Computed values

compound  symmetry  theory  mean electron effective mass [electron masses]
Bi2FeTiO6  C2/c  r²SCAN+U  0.75